Computed values

With ωB97M-V//ωB97X-D3(BJ), we obtain for the gas-phase O-loss channel [BOI]⁺ → [BI]⁺ + O (remark: not checked against measurements) a ΔE of dissociation at 0 K of 6.89 eV.